At the transition-state theory on RPBE-D3(0) on r2SCAN+rVV10 geometries level, one NH3 molecule on free-standing graphene with a ten-atom hole (two fused rings) whose 8 rim atoms each carry one H (remark: not checked against measurements; rough, by a factor of ten or more; no tunnelling) shows a log₁₀ of the per-pore translocation rate in s⁻¹ from gas at 25 °C and 1 bar of 7.1 and a log₁₀ of the per-pore translocation rate in s⁻¹ from gas at 400 °C and 1 bar of 6.6.